Simulation summary

crystal & functional & remark & E$_{c}$ − E$_{F}$ at the interface [eV] & E$_{F}$ − E$_{v}$ at the interface [eV] \\
\hline
RhBi$_{2}$ on silicon (111) & r2SCAN with HSE06 band edges & this method failed its lab check & 0.55 & 0.57 \\